First-principles data

We ran r²SCAN+rVV10 on PbZrO4 (space group Cmmm) and found that its crystal density is 7.49 g/cc, its E_compound − E_competing phases is 46 meV/atom and its atomisation energy per atom is 5.75 eV atom⁻¹.

When KMo2SbO8 (space group P-1) is calculated with r2SCAN, the crystal density is 4.29 g/cc, the E_compound − E_competing phases is -4 meV/atom and the atomisation energy per atom is 5.15 eV atom⁻¹.

We ran r²SCAN+rVV10 on LaGeSe3 (space group P21/c) and found that its crystal density is 5.60 g/cc, its E_compound − E_competing phases is 1 meV/atom and its atomisation energy per atom is 4.61 eV atom⁻¹.

When Sc35FeSb18P18 (space group P3m1) is calculated with PBEsol, the crystal density is 4.84 g/cc, the E_compound − E_competing phases is 41 meV/atom and the Fermi-level density of states is 0.47 per eV per atom.

When Pt2Cu5Ge (space group Pbam) is calculated with r2SCAN, the crystal density is 12.57 g/cc, the E_compound − E_competing phases is 15 meV/atom, the atomisation energy per atom is 4.52 eV atom⁻¹ and the Fermi-level density of states is 0.36 per eV per atom.

We ran r2SCAN on Sc6AuZn5 (space group Cmmm) and found that its crystal density is 5.90 g/cc, its E_compound − E_competing phases is 0 meV/atom, its atomisation energy per atom is 3.40 eV atom⁻¹ and its Fermi-level density of states is 0.67 per eV per atom.

We ran HSE06 on Y15Ag16GaSe32 (space group P1) and found that its crystal density is 5.91 g/cc and its E_compound − E_competing phases is 28 meV/atom.

We ran r2SCAN on BaCu2Sb2 (space group P4/nmm) and found that its crystal density is 7.14 g/cc, its E_compound − E_competing phases is -9 meV/atom, its atomisation energy per atom is 3.53 eV atom⁻¹ and its Fermi-level density of states is 0.32 per eV per atom.

We ran r2SCAN on MgRhIn4 (space group I4/mcm) and found that its crystal density is 7.50 g/cc, its E_compound − E_competing phases is 10 meV/atom, its atomisation energy per atom is 3.09 eV atom⁻¹ and its Fermi-level density of states is 0.43 per eV per atom.

When CaCuSF (space group P4/nmm) is calculated with r2SCAN, the crystal density is 4.29 g/cc, the E_compound − E_competing phases is 3 meV/atom and the atomisation energy per atom is 4.73 eV atom⁻¹.

We ran r2SCAN on V5Se8 (space group C2/m) and found that its crystal density is 5.59 g/cc, its E_compound − E_competing phases is -16 meV/atom, its atomisation energy per atom is 4.33 eV atom⁻¹ and its Fermi-level density of states is 0.06 per eV per atom.

When ScMgAl2 (space group P4/mmm) is calculated with BEEF-vdW, the crystal density is 2.73 g/cc, the E_compound − E_competing phases is 28 meV/atom and the Fermi-level density of states is 0.33 per eV per atom.